monoclinic MgZnO2 (P2/m, monoclinic), neutral oxygen vacancy (V_{O}) (next to 1 Mg and 5 Zn), relative to the pure elements, supercell of 32 atoms
functional: BLYP
remark: doubtful: it includes the strain energy of another functional's geometry
formation energy E_f: 4.57 eV

CdZn4Se4Te (Imm2), (010) surface, 6.2 Å film
functional: HSE06
surface energy σ: 0.35 J m⁻²

hexagonal V2Fe3Si(10-10) slab (P63/mmc, hexagonal), 4.0 Å slab
functional: MACE-MPA-0 (machine-learned potential)
surface energy σ: 2.60 J m⁻²

orthorhombic Cd3STe2 (Imm2, orthorhombic), neutral lithium in an interstitial position (Li_{i}), relative to the pure elements, supercell of 30 atoms
functional: SCAN+rVV10
remark: doubtful: it includes the strain energy of another functional's geometry
formation energy E_f: -0.26 eV

tetragonal CaLaSe2(001) slab (I41/amd, tetragonal), 11.9 Å slab
functional: HISS
remark: doubtful
work function Φ: 2.06 eV

orthorhombic Mg5SSe4(010) slab (Immm, orthorhombic), 5.4 Å slab
functional: HLE17
ionization potential: 6.74 eV

orthorhombic Y2NiPdAs2 (Pmc21, orthorhombic)
functional: SevenNet-l3i5 (machine-learned potential)
remark: doubtful: the cell and its end members may not have kept one structure
mixing enthalpy with respect to Pnma YPdAs and Pnma YNiAs: 18.23 meV/atom

tetragonal Ru3CoNiAl5(110) slab (P4mm, tetragonal), 8.3 Å slab
functional: HSE06
remark: doubtful: it includes the strain energy of another functional's geometry
surface energy σ: 2.38 J m⁻²

cubic CaMnF6(001) slab (Fm-3m, cubic), 8.1 Å slab
functional: HSE06
computed bandgap energy: 5.08 eV

hexagonal Fe3PbGe2 (P6/mmm, hexagonal)
functional: WC
DOS within ~0.4 eV of EF: 1.049 states/eV per atom
spin polarization P close to the Fermi level: -52.27 %
largest single-site spin moment (m_max): 1.198 Bohr magnetons

In4N2PSb (Amm2), Sn substituting for Sb, 1 in 4
functional: vdW-DF2
DOS within ~0.4 eV of EF: 0.170 states/eV per atom

Cd4Se2STe (Cm)
functional: PET-OMAD-S+D3(BJ) (machine-learned potential)
E_f: -0.45 eV/atom

monoclinic TiSiNbGe3 (C2, monoclinic), neutral germanium vacancy (V_{Ge}) (next to 6 Ge, 2 Nb, 3 Si and 3 Ti), relative to the pure elements, supercell of 36 atoms
functional: PBEsol
formation energy E_f: 1.70 eV

Zr4Ti3N7 (P-1)
functional: PBEsol
DOS within ~0.4 eV of EF: 0.374 states/eV per atom

tetragonal Mn2B (I4/mcm, tetragonal)
functional: PBEsol
DOS within ~0.4 eV of EF: 0.961 states/eV per atom

orthorhombic La2Ir3CuAl4 (C222, orthorhombic), gallium substituting for aluminum (Ga_{Al}) (site 2 of 3), site fraction 1/12
functional: HSE06
DOS within ~0.4 eV of EF: 0.492 states/eV per atom

hexagonal LaPdSi (P63/mmc, hexagonal), tin substituting for silicon (Sn_{Si}), site fraction 1/8
functional: r2SCAN+SOC
ΔE_sub: 0.24 eV

bixbyite In2O3, tungsten substituting for indium (W_{In}) (site 1 of 2), site fraction 1/16
functional: r2SCAN
remark: doubtful: the moment doesn't fit the electron count, so bands are partly filled on this k-mesh
net magnetic moment of the simulation cell (spin only): 2.037 Bohr magnetons
largest single-site spin moment (m_max): 1.091 Bohr magnetons

Hf2TiMoSi2 (P21/m), (010) surface, 10.5 Å film
functional: PBEsol
surface energy σ: 2.65 J m⁻²

tetragonal Gd2Au2Sn (P4/mbm, tetragonal)
functional: MS0
DOS within ~0.2 eV of EF: 0.460 states/eV per atom
spin polarization P close to the Fermi level: -4.80 %
largest single-site spin moment (m_max): 6.921 Bohr magnetons

tetragonal CaAg2Al2 (P4/nmm, tetragonal)
functional: HSE06
cell volume per atom: 21.0 A^3/atom

monoclinic NbW3CoNi3Ge4 (Pm, monoclinic)
functional: LDA
remark: doubtful: it includes the strain energy of another functional's geometry
mixing enthalpy with respect to Pm NbW3Ni4Ge4 and Pm NbW3Co4Ge4: 6.093 meV/atom

CdHgS2 (Pna21), Se substituting for S (site 2 of 2), 1 in 16
functional: HSE06
computed widest gap in the density of states around EF: 1.246 eV
computed HOMO-LUMO energy gap ΔEHL: 1.246 eV

tetragonal ScZr5Ru4 (P4/mmm, tetragonal)
functional: PBEsol
remark: without LO-TO splitting
highest Γ-point phonon frequency: 265 1/cm